DFT results

When the surface reaction SiHF_ads → SiF_ads + H_ads on single-crystal Mo(321) is calculated with harmonic transition-state theory on r2SCAN+rVV10//rev-vdW-DF2 (remark: the same calculation in rev-vdW-DF2 missed its lab check on barriers), the decadic logarithm of the forward rate coefficient in s⁻¹ at 200 °C is 13.0, the decadic logarithm of the forward rate coefficient in s⁻¹ at 300 °C is 13.1, the decadic logarithm of the forward rate coefficient in s⁻¹ at 400 °C is 13.1 and the log10 of the reverse reaction rate per site in s⁻¹ at unit coverages and 300 °C is 8.4.